DFT results

Task: estimate the LDA result for Sr-doped m-ZrO$_2$ (P21/c), 6.25 cat% Sr, with 3.12% compensating O vacancies (epitaxial constraint: polar phase (001), biaxial strain +2%, orientation of lowest energy for this phase, 1 SQS, Zr$_{30}$Sr$_2$O$_{62}$) (remark: not checked against measurements).
Answer: orientationally averaged static dielectric constant, clamped cell 19.9, ε$_r$,⊥ (static, clamped), long axis and twofold axis in the film's plane 22.4, ε$_∞$ (mean) 5.14, lowest eigenvalue of the clamped static dielectric tensor 17.5, ε$_2$^S (static, ε$_1$^S ≤ ε$_2$^S ≤ ε$_3$^S, principal values) 19.8 and largest principal static relative permittivity ε^S 22.5

Task: estimate the HSE06 result for Fe in an interstitial position in zinc-blende Si$_{0.5}$Ge$_{0.5}$ (an ordered alloy, charge 0, spin 1, about Td symmetry, nucleus: Si with 4 Ge at 2.40 Å, 6.05 Å from the atom with the most spin, mean of 12 alike) (remark: the isotropic part lacks core polarization).
Answer: Fermi-contact hyperfine coupling a for silicon-29 0.97 MHz and b(²⁹Si) (A∥ = a + 2b) -0.02 MHz

Q: What does r2SCAN-D4/SMD//B3LYP-D4 give for the breaking of the Si-O bond of Si(OH)$_3$-OH with NH$_3$ as the aqueous etchant (3 additional explicit water molecules, 1 M etchant, associative pathway, not the lowest path found) (remark: this method missed its lab check)?
A: The activation free energy at 25 °C (largest rise from the reactants or any earlier minimum) is 99.4 kJ mol⁻¹.

Task: estimate the LDA result for wurtzite Al0.75Sc0.25N with Hf on 6.25% of the cation sites and compensating vacancies on 2.08% of the cation sites ((0001) film at -1% biaxial strain, one quasi-random Al32Sc12Hf3N48 cell) (remark: not checked against measurements).
Answer: a 3.226 Å and c-axis lattice constant 4.914 Å

Task: estimate the r2SCAN ΔSCF on r2SCAN+rVV10 geometries result for a C atom (bonded to 2 H, C and S) of intact adsorbed EtSH on bare GaAs(110) (coverage 0.74 per nm²) (remark: its lab check passed, but had no case like this; less sure, as electrons probably drifted into a level that the hole pulls down).
Answer: C 1s binding energy (referenced to the vacuum level of the adsorbate-free surface, calibrated to one measured line) 290.77 eV

Task: estimate the r2SCAN+rVV10 result for a single Cu adatom on a 1-ML pseudomorphic Cu film on W(110) (remark: not checked against measurements; the added element's arrangement is assumed).
Answer: E$_a$ for hopping along the fast-diffusion direction 0.301 eV and barrier for replacement of a surface-layer atom by the adatom (exchange process) 0.031 eV

Q: What does r2SCAN+rVV10 give for aluminum-doped tetragonal ZrO$_2$ (P42/nmc), 6.25% of cation sites, with O vacancies on 1.56% (compensating) plus 3.12% (uncompensated) of O sites (fully relaxed Zr$_{30}$Al$_2$O$_{61}$ supercell, one special quasi-random structure) (remark: not checked against measurements)?
A: The ε$_∞$ (mean) is 5.41.

Task: estimate the r2SCAN+rVV10 result for the reaction RuCp2 → C10H9Ru* + H* (by C-H scission, with the H going to the surface's N; RuCp2 = bis(cyclopentadienyl)ruthenium) at a full inhibitor layer of butanal (bound by butanal → C4H7O* + ½ H2; 5.6 per nm²) on bare TiN(100) (1.78 nm² cell) (remark: not checked against measurements; a spectator ligand has slipped on or left its metal; the inhibitors move aside, over an unknown barrier).
Answer: reaction energy to the adsorbed products, relative to the separated reactants 2.99 eV